| compound | symmetry | functional | result |
|---|---|---|---|
| YZrGa6 | P4/mmm | r2SCAN | Y 4d orbital occupancy per atom 2.5; normalized first moment of the occupied Y 4d projected density of states about EF -2.94 eV; Zr 4d orbital occupancy per atom 3.3; normalized first moment of the occupied Zr 4d projected density of states about EF -2.73 eV; Ga 4s orbital occupancy per atom 1.1; normalized first moment of the occupied Ga 4s projected density of states about EF -6.43 eV |
| K₂Sn₂Ge₂O₇ | P3̄m1, No. 164 | r2SCAN | Ge 4s orbital occupancy per atom 0.5; occupied Ge 4s band centre relative to the VBM -8.10 eV; Ge 4p orbital occupancy per atom 1.0; occupied Ge 4p band centre relative to the VBM -4.91 eV; O 2p orbital occupancy per atom 5.1; occupied O 2p band centre relative to the VBM -3.22 eV |
| TaNb2Fe | I4/mmm | r2SCAN | formation enthalpy 0.03 eV per atom |
| CoRhGa₂ | P4/mmm, No. 123 | r2SCAN | density of electronic states at εF 0.34 per eV per atom |
| Cu₂AlBS₄ | I4̄, No. 82 | r2SCAN | B NQCC (absolute value) 0.021 MHz; highest NQR transition frequency for B 0.011 MHz; principal component of the electric field gradient at the sulfur site 9.27 ×10²¹ V/m²; asymmetry parameter of the electric field gradient at S 0.51; S NQCC (absolute value) 15.6 MHz; highest NQR transition frequency for S 8.10 MHz |
| C8H4Cu3IN8 | C2/m | r2SCAN+rVV10 | me* 6.50 mₑ |
| C₁₅H₁₃NO | Cc, No. 9 | r2SCAN+rVV10 | mean atomic volume 8.9 Å³ per atom |
| SrLaY₂Fe | P4/mmm, No. 123 | r2SCAN | Fe 3d orbital occupancy per atom 6.9; normalized first moment of the occupied Fe 3d projected density of states about EF -1.60 eV |
| Ac₃N₃Br | R3̄, No. 148 | r2SCAN+rVV10 | principal component of the electric field gradient at the actinium site 26.1 ×10²¹ V/m²; asymmetry parameter of the electric field gradient at Ac 0.05; principal component of the electric field gradient at the nitrogen site -2.22 ×10²¹ V/m²; asymmetry parameter of the electric field gradient at N 0.22; N NQCC (absolute value) 1.10 MHz; highest NQR transition frequency for N 0.883 MHz |
| Mn₂PdCuSb₂ | R3m, No. 160 | r2SCAN | bulk resistivity times mean free path along the axis where the product is largest 24.3 ×10⁻¹⁶ Ω m²; current spin polarisation P 94 % |
| Ba(NH₃)₂Br₂ | R3̄m, No. 166 | r2SCAN+rVV10 | electron effective mass for density of states calculations 0.35 mₑ; CB effective density of states at 300 K 5.2e+18 cm^-3; splitting between the lowest and second-lowest conduction bands 0.78 eV; effective mass of holes 1.6 mₑ; effective hole mass for density of states calculations 1.8 mₑ; effective density of states in the valence band at 300 K 6e+19 cm^-3 |
| La₆Rh₂Ir | P2₁/c, No. 14 | r2SCAN | La 5d contribution to N(EF) in states per eV per La atom 1.10; La 4f contribution to N(EF) in states per eV per La atom 0.099; Rh 4d contribution to N(EF) in states per eV per Rh atom 0.22; Ir 5d contribution to N(EF) in states per eV per Ir atom 0.17 |